{"compound": "wurtzite CoO(0001) with 5.7 bridging OH per nm² (a model of cobalt's native oxide)", "system": "reaction [C5H7O2]* + Ru(EtCp)2 → EtCp* + [C5H7O2]Ru(EtCp)* (Ru(EtCp)2 = bis(ethylcyclopentadienyl)ruthenium) at a full inhibitor layer of acetylacetone (enol) (bound by Hacac + OH* → C5H7O2* + H2O; 2.8 per nm²), 1.40 nm² cell", "method": "HSE06-D3(BJ)//r2SCAN+rVV10", "remark": "not checked against measurements; a structure isn't fully relaxed; from a constrained structure, not a true saddle", "transition-state energy (relative to the separated reactants) [eV]": 6.42, "activation barrier (from the adsorbed state) [eV]": 7.17}
{"compound": "gas-phase dissociative ionization e⁻ + W(NMe2) → W + NMe2⁺ + 2 e⁻", "method": "CCSD(T)//ωB97X-D3(BJ)", "remark": "not checked against measurements; includes a large, rough spin-orbit shift; a ground state's spin is unsure; the ion is taken intact, though it has a lower isomer", "thermochemical threshold energy at 0 K [eV]": 12.51}
{"compound": "monoclinic hafnia", "space_group": "No. 14", "system": "interstitial C atom (C_i), total magnetic moment 1 μB for q = -3 and 0 μB for q = -4, metastable configuration at q = -4", "method": "DD-r2SCAN", "remark": "one charge is never the lowest (negative U); the same atoms are lower as another defect; the host also self-traps holes; such values missed their lab check", "emission width at 0 K (hole capture at charge -4) [eV]": 0.44}
{"compound": "wz-AlN:Li,Ti with 4.17% Li and 8.33% Ti as percentages of all cation sites", "system": "relaxed lattice parameters and positions (zero stress), one Al42Ti4Li2N48 SQS, no configurational averaging", "method": "r2SCAN+rVV10", "static permittivity perpendicular to c (at fixed strain)": 8.56, "static permittivity along c (at fixed strain)": 10.51}
{"compound": "Si (silicon)", "space_group": "No. 227", "system": "substitutional Al on the Si site at the (111) intrinsic stacking fault, q = 0, impurity together with the carrier it contributes, as at high dopant concentration", "method": "HSE06 on r2SCAN geometries (VASP)", "remark": "not checked against measurements; the cell has little or no gap", "segregation energy (on the site nearest the fault plane, negative if bound) [eV]": -0.144}
{"compound": "the reaction CH3C(CH2)CH3* → CH3C(CH2)CH2* + H* on Al-terminated RuAl(100)", "method": "r2SCAN+rVV10//rev-vdW-DF2", "remark": "not checked against measurements", "reaction energy (each species adsorbed separately) [eV]": -0.25}
{"compound": "the gas-phase dissociation MoCl2(PMe3) → MoCl2 + PMe3", "method": "r2SCAN-D4//ωB97X-D3(BJ)", "remark": "not checked against measurements", "bond dissociation energy at 0 K [eV]": 1.80}
{"compound": "β-gallium(III) oxide", "space_group": "No. 12", "system": "Al–vacancy complex (Al_Ga–V_Ga), charge -1, spin 1, on the Ga site with 4 O at a mean 1.84 Å and the Ga site with 4 O at a mean 1.84 Å, about C2h symmetry, nucleus: Ga with 6 O at 1.92 to 2.09 Å, 1.97 Å from the atom with the most spin, mean of 4 alike", "method": "PBEsol on HSE06 geometries", "quadrupole coupling eQVzz/h of ⁶⁹Ga [MHz]": 10.9, "net spin on the atom (in its Voronoi cell) [electrons]": -0.005}
{"compound": "AlN(10-10) with coadsorbed NH2 and H, one on each first-layer Al and N atom, respectively", "system": "surface Al atom (bonded to 4 N; 1.7 Å below the surface's top heavy atom; one of 6 alike)", "method": "HSE06 ΔSCF on r2SCAN+rVV10 geometries", "remark": "its lab check passed, but had no case like this", "core-level Al 2p3/2 binding-energy shift (relative to the substrate's own line) [eV]": 0.02}
{"compound": "amorphous In-Ga-Zn-O (In:Ga:Zn = 3:1:1)", "system": "O atom (bonded to 3 In; 2.85 Å from the defect) at an O vacancy holding one H (charge -1; as H on metal; the missing O was bonded to 3 In; nearest metals In at 1.8 Å, In at 1.9 Å, In at 2.1 Å, Ga at 3.5 Å and In at 3.7 Å)", "method": "HSE06 on r2SCAN geometries", "remark": "such values missed their lab check; a learned potential made the glass; it may ionize in a larger cell; metals trap two of the electrons, and in HSE06 such forms are almost never as stable as charge +1", "quadrupole coupling C_Q of ¹⁷O [MHz]": 5.24}
{"compound": "interstitial Na in fluorinated silica glass (SiOF) containing 7% F", "system": "net charge +1, mean of per-cell minimum-energy sites", "method": "r2SCAN", "remark": "this method missed its lab check; the glass is a bond-switching model", "distance from Na to its nearest atom [Å]": 2.24}
{"compound": "hydrogenated amorphous SiCN with 21 atomic percent hydrogen (simulated as Si46N32C26H28)", "system": "one Xe atom, most favorable site in one cell, center to nearest glass atom 2.56 Å before insertion, shortest contact after insertion 2.65 Å for Xe–H, no thermal motion", "method": "r2SCAN+rVV10", "remark": "the glass is a bond-switching model", "Bader charge of Xe [e]": 0.03, "largest displacement of an atom of the glass [Å]": 1.34, "strain energy of the glass [eV]": 0.00}
{"compound": "solid Cu(C15H21N2)2 (C15H21N2 has SMILES CN=C(C=C(C)[N-]CC(C)C)c1ccccc1)", "system": "molecular crystal, space group C2/c, 2 formula units per primitive cell", "method": "rev-vdW-DF2", "remark": "this method missed its lab check on differences between like compounds; this functional's sublimation energies depend on the pseudopotentials", "static sublimation energy (no vibrations) [kJ/mol]": 178.0, "sublimation enthalpy at 298 K [kJ/mol]": 171.4, "energy to separate the crystal into unrelaxed molecules [kJ/mol]": 189.5, "energy change of a free molecule on relaxing from its shape in the crystal [kJ/mol]": -11.6}
{"compound": "clean (010) face of orthorhombic NiSi (Pnma, shortest axis b)", "system": "Cl atom (bonded to Si, and to Ni of the surface) of intact adsorbed SiMe3Cl, adsorption density 0.89 nm⁻²", "method": "r2SCAN ΔSCF on r2SCAN+rVV10 geometries", "remark": "not checked against measurements; the thin slab distorts; the surface is metastable, as it has a lower form; at best metastable, as a reacted form is lower", "core-level Cl 2p3/2 binding-energy shift (relative to Cl bonded to Si in gaseous SiMe3Cl, after adding the adsorbate-free surface's work function) [eV]": -0.67, "initial-state part of the Cl 2p3/2 shift (relative to Cl bonded to Si in gaseous SiMe3Cl, after adding the adsorbate-free surface's work function) [eV]": 1.57, "final-state (screening) part of the Cl 2p3/2 shift (relative to Cl bonded to Si in gaseous SiMe3Cl, after adding the adsorbate-free surface's work function) [eV]": -2.24}
{"compound": "the reaction BHN(C(CH3)(NCH(CH3)2))(CH(CH3)2)* → iPr-amd* + BH* on Co(0001)", "system": "iPr-amd: N,N'-diisopropylacetamidinate", "method": "RPBE//rev-vdW-DF2", "activation barrier from the adsorbed reactant [eV]": 1.61}
{"compound": "gas-phase dissociative electron attachment e⁻ + Zr(OtBu) → Zr + OtBu⁻", "method": "ωB97M-V//ωB97X-D3(BJ)", "remark": "not checked against measurements; an atom's spin-orbit lowering may be too small", "thermochemical threshold energy at 0 K [eV]": 3.11}
{"compound": "clean ruthenium (0001) surface", "system": "reaction EtI → C2H4* + I* + H* (in which further bonds part too; EtI = iodoethane), 1.01 nm² surface unit cell, gas-phase pressure of 10 Pa", "method": "transition-state theory on r2SCAN+rVV10", "remark": "this method missed its lab check on sticking probabilities; a lower path may exist; a structure isn't fully relaxed; its electronic state is in doubt; other bonds change too", "log10 of the reverse rate constant in s⁻¹ (250 °C)": -9.5}
{"compound": "Ti (titanium)", "space_group": "No. 194", "system": "V substituting for Ti at an ⟨a⟩-type edge dislocation on the prismatic plane, b = 1/3⟨11-20⟩, line direction [0001], slip plane (1-100), one defect per 9.2 Å of dislocation line", "method": "PBEsol", "distance from V to its nearest atom (at the core) [Å]": 2.57, "Löwdin charge of V (at the core) [e]": 0.07, "distance of its best site from the core's centre [Å]": 3.0, "excess Voronoi volume of its best site in the clean core [%]": -4.4}
{"compound": "amorphous In-Ga-Zn-O (In:Ga:Zn = 4:2:3)", "system": "H atom (of a hydroxyl; nearest O at 1.013 and 1.58 Å; its O has In at 2.08 Å (which has 5 O), In at 2.10 Å (6 O)) at interstitial H (charge -1; as a hydroxyl; nearest metals In at 2.6 Å, In at 2.7 Å, In at 2.8 Å, In at 2.8 Å and Zn at 3.1 Å)", "method": "LAK on r2SCAN geometries", "remark": "such values missed their lab check, which had only other elements; a learned potential made the glass; it may ionize in a larger cell; metals trap two of the electrons, and in HSE06 such forms are almost never as stable as charge +1; includes a lasting rearrangement of the glass", "quadrupole coupling C_Q of ²H [MHz]": 0.160, "field-gradient asymmetry η": 0.15}
{"compound": "the aqueous oxidation of the Ge-Si bond of Ge(SiH3)(OH)2-SiH3 (a cluster model of SiGe) by HO2⁻", "system": "2 further explicit waters, etchant at 1 mol/L, multistep oxidation", "method": "LC-ωPBE-D3(BJ)/SMD//B3LYP-D4", "remark": "this method missed its lab check; another path, with a much lower barrier, may be taken instead; ωB97M-V's barriers for Ge and SiGe are far above those from measured etch rates", "Gibbs energy barrier at 25 °C (largest rise from the reactants or any minimum reached first) [kJ/mol]": 62.9, "log10 of the Eyring rate per bond in s⁻¹ (25 °C, 1 mol/L of etchant)": 1.8}
{"compound": "the gas-phase reaction Ru(C2H4)(CO)4 → Ru(CO)4 + C2H4", "method": "a collision-limit estimate on CCSD(T)//PBE0-D3(BJ)", "remark": "not checked against measurements", "log10 of an upper bound on the high-pressure rate constant in s⁻¹ (200 °C)": 5.0, "log10 of an upper bound on the high-pressure rate constant in s⁻¹ (300 °C)": 7.4, "log10 of an upper bound on the high-pressure rate constant in s⁻¹ (400 °C)": 9.0}
{"compound": "amorphous In-Ga mixed oxide with a molar In-to-Ga ratio of 1:5", "system": "Ga atom (bonded to 4 O; to 5 O without the defect; 3.46 Å from the defect) at an O vacancy holding two H (charge 0; as two H on metals; the missing O was bonded to 1 In and 3 Ga; nearest metals Ga at 2.1 Å, Ga at 2.1 Å, In at 2.3 Å, Ga at 2.8 Å and In at 3.5 Å)", "method": "HSE06 on r2SCAN geometries", "remark": "such values missed their lab check; a learned potential made the glass", "quadrupole coupling C_Q of ⁷¹Ga [MHz]": -27.2}
{"compound": "α-Al2O3 (surface orientation (0001), no adsorbates)", "system": "ordered monolayer of the phosphonic acid C12H24F3O3P (R-PO(OH)2 → RPO3H* + H*, R = 12,12,12-trifluorododecyl, H* on a surface anion), Γ = 3.41 molecules nm⁻², 2/cell", "method": "optB88-vdW on rev-vdW-DF2 geometries", "remark": "not checked against measurements; protons moved, so the layer isn't quite the equation's product; includes a rearrangement of the surface", "reaction energy per molecule (from the uncoated surface and the gas, negative if favourable) [eV]": -5.17}
{"compound": "attack by two HF(aq) on the SiN_x model cluster Si(NH2)2(OH)-NHSiH3 with rupture of the Si–N bond", "system": "3 extra explicit H2O, [preassociated etchant] = 1 M, associative mechanism", "method": "r2SCAN-D4/SMD//B3LYP-D4", "remark": "this method missed its lab check", "Gibbs energy of the reactant complex relative to the separated reactants (25 °C) [kJ/mol]": -18.9, "Gibbs energy of the first transition state relative to the separated reactants (Si-F forms, 25 °C) [kJ/mol]": 2.0, "Gibbs energy of the first intermediate relative to the separated reactants (adduct, 25 °C) [kJ/mol]": -52.9, "Gibbs energy of the second transition state relative to the separated reactants (3 H transfers, 25 °C) [kJ/mol]": -49.3, "Gibbs energy of the second intermediate relative to the separated reactants (adduct, 25 °C) [kJ/mol]": -77.7, "Gibbs energy of the third transition state relative to the separated reactants (Si-F forms, 25 °C) [kJ/mol]": -53.1}